DFT results

model 2 of the SiO₂/Si(001) interface, Si atom (bonded to 1 H at 1.59 Å and 3 Si at 2.32 to 2.36 Å; bonded to the added H; 6.3 Å into the Si from the interface) at interstitial H (charge +1; 7.3 Å into the Si from the interface) in a stack by HSE06 ΔSCF (remark: atoms' shifts narrowly missed their lab check; one small model of the interface; the frozen core made Si's shifts 12% too large in test molecules) => ΔEB(Si 2p) relative to the same atom in the defect-free system 1.11 eV
SiO2 on the polar faces of 4H-SiC, Si atom (bonded to 2 O at 1.65 to 1.66 Å and 1 C at 1.89 Å; 1.5 Å from the defect's centre; 1.1 Å into the amorphous SiO2 from the interface at the C face (000-1) of 4H-SiC) at an O vacancy (charge 0; 1.7 Å into the amorphous SiO2 from the interface at the C face (000-1) of 4H-SiC) in a stack by r²SCAN ΔSCF on HSE06 geometries (remark: atoms' shifts narrowly missed their lab check; one small model of the interface; the frozen core made Si's shifts 12% too large in test molecules) => ΔEB(Si 2p) relative to the same atom in the defect-free system -0.95 eV
diamond cubic Si [Fd-3m], Au on Si's site next to a vacancy of Si, charge -1, atom: Si with 4 Si at 2.34 to 2.36 Å, 3.8 Å from the defect by r²SCAN ΔSCF (remark: such values missed their lab check; one k-point can split like atoms by about 0.3 eV; the frozen core may make Si's shifts 10 to 20% too large) => Si 2p binding energy shift with respect to the pristine bulk -0.40 eV, Si 2p BE shift due to initial-state effects, relative to the perfect lattice -0.37 eV, final-state contribution to the Si 2p core-level shift relative to the perfect crystal -0.03 eV